Calculated properties

DFT-HSE06 gives the F-Ca pair (F_N–Ca_Ga) in wurtzite GaN (P6_3mc, No. 186) (most stable geometry for each charge state) (remark: it may have changed its form; a charge isn't stable at this strain; not checked against measurements) a change in formation energy at +2% biaxial strain in the (001) plane (charge -1, Fermi level at the valence band top) of -693 meV.